DFT results

- Au2CrAl (#139): DFT (r2SCAN) maximum on-site magnetic moment 3.64 μB, μ_0M_s 0.00 T, absolute spin polarisation at the Fermi level 0.00 %, ferromagnetic stabilization energy relative to the lowest competing magnetic order -58.8 meV per magnetic atom
- Lu2HfO4S (#166): DFT (r2SCAN) ion-clamped dielectric constant (r²SCAN) 4.96
- Au (#63): r²SCAN+D4 net spin moment 0.00 μB/atom
- ZnGa2GeP4 (I-42m): DFT (r2SCAN) enthalpy of formation -0.41 eV/atom
- BaPtSb (#194), (11-28) face: DFT (r2SCAN) surface formation energy 0.69 J m-2
- GdSnI8O23F (#1): DFT (r2SCAN) (remark: the magnetic order is undecided) net spin moment 0.21 μB/atom
- CrW5O18 (#4): DFT (r2SCAN) V/N 13.7 Å³/atom
- Co2Se3 (#60): r²SCAN+rVV10 calculated density 7.44 g/cm3, energy above the convex hull of competing phases 44 meV/atom, energy of cohesion 3.92 eV/atom, density of states at the Fermi level 0.17 per eV per atom
- CaMn(BO3)2 (#148): hybrid DFT (HSE06) (remark: the magnetic order is undecided) net spin moment 0.00 μB/atom
- AgBi2Te4 (R-3m), (0001) surface: DFT (r2SCAN) adsorption energy of COOH calculated with the r²SCAN functional -0.01 eV
- CsSrMnCrN4 (#4): DFT (r2SCAN) bulk modulus B_0 71 GPa
- Al2SeS2 (#9): r²SCAN+rVV10 modulus of rigidity 26 GPa, tensile modulus 63 GPa